RhH(PF3)2 adsorbed on Si-terminated MnP-type RhSi(011) (axes b < a < c)
functional: optB88-vdW//rev-vdW-DF2
remark: the same calculation in rev-vdW-DF2 missed its lab check
energy of formation from Rh(s), HF(g), PH$_3$(g) and H$_2$(g): -6.17 eV

atomic H adsorbed on Ru(0001) precovered with 1.9 chd per nm², 1.59 nm² cell, chd: 1,3-cyclohexadiene
functional: optB88-vdW//rev-vdW-DF2
remark: the same calculation in rev-vdW-DF2 missed its lab check on clean surfaces
formation energy referenced to gas-phase H$_2$: -0.50 eV

Ir(C$_2$H$_4$)/Ir(111)
functional: optB88-vdW//rev-vdW-DF2
remark: the same calculation in rev-vdW-DF2 missed its lab check
formation energy relative to Ir(s), CH$_4$(g) and H$_2$(g): 2.04 eV

BCl adsorbed on Mo(110) precovered with 23.2 B per nm², 1.12 nm² cell
functional: r2SCAN+rVV10//rev-vdW-DF2
remark: the same calculation in rev-vdW-DF2 missed its lab check on clean surfaces
formation energy taking BH$_3$(g), HCl(g) and H$_2$(g) as reference states: -2.66 eV
coverage-induced change in adsorption energy from the clean surface (positive if weaker): -0.15 eV